1. CSi (Imm2, #44): DFT-PBE average DOS within approximately ±0.2 eV of the Fermi level 0.137 states/eV per atom, shear modulus (VRH average) 131.7 GPa, modulus of elasticity (Hill average) 323.3 GPa; vs experimental value: CSi (hexagonal (α), P63mc): shear modulus = 168.3 GPa (293 K); CSi (α, P63mc): Young's modulus = 400 GPa (ceramic, sintered)
2. LiMg2Pt (Fm-3m, #225), +2% biaxial strain in the (111) plane: TPSS average DOS within approximately ±0.2 eV of the Fermi level 0.371 states/eV per atom, Fermi velocity averaged over the Fermi surface 8.162 10⁵ m/s
3. CoGeNiSi (P2_1, #4), +3% biaxial strain in the (010) plane: PW91 average DOS within approximately ±0.2 eV of the Fermi level 0.480 states/eV per atom
4. H2KPr (P-3m1, #164): DFT-r2SCAN average DOS within approximately ±0.2 eV of the Fermi level 1.119 states/eV per atom, Fermi velocity averaged over the Fermi surface 1.514 10⁵ m/s, spin polarization near EF 69.04 %, maximum site-projected spin moment 2.488 μB
5. Cu2GaAl2 (P3m1), at 2 GPa: LDA (VWN) average DOS within approximately ±0.2 eV of the Fermi level 0.305 states/eV per atom
6. ReSSe (P6_3mc, #186): DFT (LDA) average DOS within approximately ±0.2 eV of the Fermi level 0.689 states/eV per atom
7. CuNi3Zn4 (I4/mmm, #139), -0.8% biaxial strain in the (001) plane: DFT-r2SCAN average DOS within approximately ±0.2 eV of the Fermi level 0.323 states/eV per atom, strain energy Es 0.560 meV/atom, average of the two in-plane principal stresses (tension taken as positive) -0.975 GPa
8. BeFeNi2 (P4/mmm, #123): LAK average DOS within approximately ±0.2 eV of the Fermi level 0.399 states/eV per atom, Fermi velocity averaged over the Fermi surface 5.815 10⁵ m/s, spin polarization near EF -30.94 %, maximum site-projected spin moment 3.076 μB
9. Fe3Pd2 (I4/mmm, #139): DFT-PBEsol (remark: doubtful) average DOS within approximately ±0.2 eV of the Fermi level 0.743 states/eV per atom, spin polarization near EF -33.27 %
10. Se2Te2VW (P3m1, #156): DFT-PBE average DOS within approximately ±0.2 eV of the Fermi level 0.164 states/eV per atom, spin polarization near EF -51.39 %, maximum site-projected spin moment 1.137 μB
11. Br2SeSi (C2/m, #12): DFT (LDA) average DOS within approximately ±0.2 eV of the Fermi level 0.250 states/eV per atom
12. Hf3N4Ti (I4/mmm, #139), +2.4% biaxial strain in the (001) plane: DFT-PBE average DOS within approximately ±0.2 eV of the Fermi level 0.375 states/eV per atom, average of the two in-plane principal stresses (tension taken as positive) 13.20 GPa
13. Ag2YAuCl6 (Fm-3m): PW91 (remark: doubtful) average DOS within approximately ±0.2 eV of the Fermi level 0.178 states/eV per atom
14. AsNi2SbZn2 (P4mm, #99), -1.5% uniaxial strain along [001], other dimensions held: DFT-PBE average DOS within approximately ±0.2 eV of the Fermi level 0.395 states/eV per atom
15. TiCrCSi (R3m): DFT (LDA) average DOS within approximately ±0.2 eV of the Fermi level 0.960 states/eV per atom, Fermi velocity averaged over the Fermi surface 2.282 10⁵ m/s
16. LaPt2Si2 (P4/nmm, #129), +2.4% shear strain between [001] and [110]: DFT-PBE average DOS within approximately ±0.2 eV of the Fermi level 0.523 states/eV per atom, strain energy Es 2.257 meV/atom, τ 1.691 GPa
17. MoN2Nb (P-3m1, #164): WC average DOS within approximately ±0.2 eV of the Fermi level 0.391 states/eV per atom, Fermi velocity averaged over the Fermi surface 6.130 10⁵ m/s
18. FeGeMg (P-62m, #189): DFT-PBEsol average DOS within approximately ±0.2 eV of the Fermi level 0.773 states/eV per atom, spin polarization near EF -48.10 %, maximum site-projected spin moment 1.896 μB
19. Co3Ni2Pd5 (P3m1, #156), +3% uniaxial strain along [11-20], other dimensions held: DFT-PBE average DOS within approximately ±0.2 eV of the Fermi level 1.397 states/eV per atom, spin polarization near EF -68.56 %, maximum site-projected spin moment 2.037 μB, strain energy Es 9.203 meV/atom, axial stress under uniaxial loading (tensile positive) 6.963 GPa
20. Ni2Cu3Al3 (C2/m), +3% biaxial strain in the (010) plane, other dimensions held: DFT-PBEsol average DOS within approximately ±0.2 eV of the Fermi level 0.371 states/eV per atom, strain energy Es 16.12 meV/atom, average of the two in-plane principal stresses (tension taken as positive) 6.560 GPa
21. AgGa2Ti (Fm-3m, #225), on the lattice of TiAgAl2: revPBE average DOS within approximately ±0.2 eV of the Fermi level 0.912 states/eV per atom, Fermi velocity averaged over the Fermi surface 2.890 10⁵ m/s
22. N5Ti4Zr (R-3m, #166): DFT-PBEsol average DOS within approximately ±0.2 eV of the Fermi level 0.404 states/eV per atom
23. O3Re (P6_322, #182), -1.5% biaxial strain in the (0001) plane: DFT-PBE average DOS within approximately ±0.2 eV of the Fermi level 0.225 states/eV per atom, strain energy Es 5.016 meV/atom, average of the two in-plane principal stresses (tension taken as positive) -4.659 GPa
24. MgZrH3 (Cmcm): AM05 average DOS within approximately ±0.2 eV of the Fermi level 0.261 states/eV per atom
25. MoN2Ta (P-6m2, #187), at 6 GPa: DFT-PBE average DOS within approximately ±0.2 eV of the Fermi level 0.394 states/eV per atom
26. LaPt (Cmcm, #63): DFT-PBE average DOS within approximately ±0.2 eV of the Fermi level 0.752 states/eV per atom, Fermi velocity averaged over the Fermi surface 5.341 10⁵ m/s
27. N5Ta2Ti2Zr (R3m, #160): DFT-r2SCAN average DOS within approximately ±0.2 eV of the Fermi level 0.410 states/eV per atom
28. O2PbSeSn (I4mm, #107), at 6 GPa: DFT-r2SCAN average DOS within approximately ±0.2 eV of the Fermi level 0.292 states/eV per atom
29. VPtSi (F-43m), on the lattice of VNiSi: DFT (LDA) average DOS within approximately ±0.2 eV of the Fermi level 1.027 states/eV per atom, Fermi velocity averaged over the Fermi surface 2.368 10⁵ m/s, spin polarization near EF 3.47 %, maximum site-projected spin moment 0.167 μB
30. CuS2Ta (P6_3mc, #186), -3% biaxial strain in the (0001) plane: DFT (LDA) average DOS within approximately ±0.2 eV of the Fermi level 0.037 states/eV per atom
31. Y3ScCu4 (Im-3m), -1% biaxial strain in the (111) plane: DFT-PBE average DOS within approximately ±0.2 eV of the Fermi level 0.652 states/eV per atom, strain energy Es 1.757 meV/atom, average of the two in-plane principal stresses (tension taken as positive) -1.422 GPa
32. AuIn (P4/mmm, #123): DFT-r2SCAN average DOS within approximately ±0.2 eV of the Fermi level 0.398 states/eV per atom